Simulation summary

AgAl2CuTi2 [#187]
functional: HSEsol+SOC
density of states within about 0.2 eV of the Fermi level: 0.632 states/eV per atom

Mg5CdTe3Se3 [Pmm2]
functional: PBEsol
bulk modulus: 57 GPa

Rb2MgI2Cl2 [I4/mmm]
functional: r²SCAN+D3(BJ)-ATM
mean electronic relative permittivity: 2.685
long-wavelength refractive index (mean over directions): 1.639
birefringence (extraordinary less ordinary index): -0.102

boron monoselenide [#166], +1.6% biaxial strain in the (0001) plane, other dimensions held
functional: DD-r²SCANH
remark: doubtful: a control may not isolate what it is meant to, or may not be quite as described
theoretical smallest direct gap: 3.841 eV

Al2Ta [#65]
functional: SevenNet-l3i5 (machine-learned potential)
formation energy: -0.32 eV/atom

calcium nitride [#194]
functional: r²SCAN
shear modulus (Hill average): 32.73 GPa
Young's modulus (Hill average): 85.27 GPa
elastic constant C11: 117.5 GPa
elastic constant C12: 70.95 GPa
elastic constant C13: 43.03 GPa

BaPt5 [#191]
functional: HSE06
theoretical band gap: 0.00 eV

Cd3Hg2SeTe4 [R3m]
functional: r²SCAN
lowest optical phonon at the zone centre (negative if imaginary): 16.35 cm⁻¹
mean lattice thermal conductivity at 300 K: 1.329 W/(m K)
lattice thermal conductivity across the c axis at 300 K: 1.478 W/(m K)
mean lattice thermal conductivity at 300 K with a single isotope of each element: 1.335 W/(m K)